Simulation summary

InP (F-43m), under a constant hydrostatic pressure of 4 GPa, in tension along [100], other stresses relaxed, stress and strain counted from the hydrostatic state by r²SCAN (remark: past the first instability in r2SCAN) → strain enthalpy (at 25% tensile strain) 335.8 meV/atom